Within r²SCAN, substitutional S on the O site (S_O) in β-Ga2O3 (at the O site with 3 Ga neighbors (average distance 1.91 Å), spin moment 0 μB in the +2 charge state and 1 μB in the +1 charge state) (remark: one charge is never the lowest (negative U); one vibration describes it poorly; such values missed their lab check) is found to have an effective phonon energy (charge +2, along the +2/+1 configuration coordinate) of 62 meV and an effective phonon energy (charge +1, along the +2/+1 configuration coordinate) of 34 meV.
Within r2SCAN+rVV10, a free-standing (001) film of 6 cation layers cut from monoclinic (P21/c) HfO2 (2×1 cell, bare, doped with 1 La for Hf and 1 F for O per 53 Å² cell, dopants in the middle layers) (remark: not checked against measurements; the k-mesh can miss a band edge) is found to have an ionisation energy (face with the higher vacuum level) of 7.41 eV, an ionisation energy (face with the lower vacuum level) of 7.06 eV, an electron affinity (face with the higher vacuum level) of 3.49 eV, an electron affinity (face with the lower vacuum level) of 3.14 eV and a theoretical band gap (counting any surface states) of 3.92 eV.
Hf0.5Zr0.5O2 in the monoclinic P21/c phase, Al substituting on 6.25% of cation sites and F on 3.12% of anion sites (no applied stress, one SQS realization with cell contents Hf15Zr15Al2O62F2) was studied in LDA, where its mean static permittivity (at fixed strain) equals 18.0, its lowest principal static permittivity (at fixed strain) equals 14.9, its middle principal static permittivity (at fixed strain) equals 19.2 and its highest principal static permittivity (at fixed strain) equals 19.9.
Within r²SCAN, an O atom (bonded to 2 In and 2 Zn; 3.03 Å from the defect) at an O vacancy with one H 3.7 Å away (charge -1; as H on metal; the missing O was bonded to 2 In and 2 Zn; the metals nearest to the vacant site are Zn at 1.8 Å, In at 2.0 Å, Zn at 2.3 Å, In at 2.7 Å and In at 3.4 Å) in amorphous In-Ga-Zn-O (In:Ga:Zn = 5:1:6) (remark: such values missed their lab check; a learned potential made the glass; it may ionize in a larger cell; metals trap two of the electrons, and in HSE06 such forms are almost never as stable as charge +1) is found to have a quadrupole coupling C_Q of ¹⁷O of -2.01 MHz and a field-gradient asymmetry η of 0.53.
Within r²SCAN, interstitial F at the perfect screw dislocation in Si in Fd-3m (Burgers vector 1/2⟨110⟩, line along ⟨110⟩, core structure: glide set, reconstructed with a double period, one defect per 15.4 Å of line) (remark: not checked against measurements) is found to have a transition level above the bulk valence band (+1/0, at the core) of 0.37 eV and a transition level above the bulk valence band (+1/-1, in the bulk) of 0.56 eV.
the second transition state in the aqueous cleavage of the Mo-N bond of MoO2(OH)-NHMoO2OH (a cluster model of the oxidised surface of a nitride of Mo) by HF with H3O⁺ (3 further explicit waters, etchant at 1 mol/L, its parts already together, a path on which the metal first binds the new group; at this point: Mo-N breaks) was studied in B3LYP-D4/C-PCM, where its Mo-N distance (bond to the leaving group) equals 2.934 Å and its magnitude of the imaginary frequency equals 64 cm-1.
An O atom (bonded to 4 Zn; 3.71 Å from the defect) at interstitial H (charge +1; as a hydroxyl; nearest metals Zn at 2.3 Å, Zn at 2.3 Å, Zn at 2.5 Å, Zn at 2.6 Å and Zn at 2.6 Å) in a-GaZnO (Ga:Zn = 1:5) was studied in r²SCAN (remark: not checked against measurements; a learned potential made the glass; without the cell's charged background, about 0.2 eV higher per unit of positive charge; with the core hole its sign may differ), where its initial-state O 1s binding-energy shift (relative to its element's mean in the defect-free film) equals 0.13 eV and its initial-state O 1s binding-energy shift (relative to the same atom without the defect) equals 0.10 eV.
Within PBEsol, substitutional Co on the Zr site (Co_Zr) in rock-salt ZrN in No. 225 (remark: not checked against measurements) is found to have a change in formation energy at a hydrostatic volume change of -1.5% of -98 meV, a change in formation energy at a hydrostatic volume change of +1.5% of 90 meV, a change in formation energy at -2% biaxial strain in the (001) plane of -266 meV, a change in formation energy at +2% biaxial strain in the (001) plane of 144 meV, a change in formation energy at -1% strain under uniaxial stress along [100] of -52 meV and a change in formation energy at +1% strain under uniaxial stress along [100] of 34 meV.
Within HSE06, substitutional Sr on the Al site (Sr_Al) in Al2SbAs in No. 115 (ordered alloy) (remark: a charge may not be stable; not checked against measurements) is found to have a zero phonon line (electron capture at charge 0) of 0.94 eV.
Within RPBE//rev-vdW-DF2, Si2Cl6* dissociation into SiCl2SiCl3* and Cl* on Si-terminated NbSi2(10-12) with 13.7 preadsorbed F atoms per nm² (lateral cell area: 1.53 nm²) (remark: the surface itself rearranges; may include a further rebuilding of the surface) is found to have an energy of the transition state relative to the gas-phase reactant of 2.95 eV.
Within r²SCAN, an O atom (bonded to 1 In, 1 Ga and 1 Zn; 2.98 Å from the defect) (the lower in coupling of 2 such) at an O vacancy (charge 0; the missing O was bonded to 3 In and 1 Zn; nearest metals Zn at 1.9 Å, In at 1.9 Å, In at 2.1 Å, In at 2.3 Å and Ga at 3.3 Å) in amorphous In-Ga-Zn-O (In:Ga:Zn = 2:1:3) (remark: such values missed their lab check; a learned potential made the glass) is found to have a quadrupole coupling C_Q of ¹⁷O of 4.87 MHz and a field-gradient asymmetry η of 0.49.
Within LAK on r2SCAN geometries, an O atom (bonded to 2 In and 1 Ga; 2.90 Å from the defect) at interstitial H (charge +1; as a hydroxyl; nearest metals Ga at 2.3 Å, In at 2.4 Å, Ga at 2.6 Å, In at 3.0 Å and In at 3.4 Å) in a-InGaO (In:Ga = 2:1) (remark: such values missed their lab check; a learned potential made the glass) is found to have a quadrupole coupling C_Q of ¹⁷O of 5.27 MHz.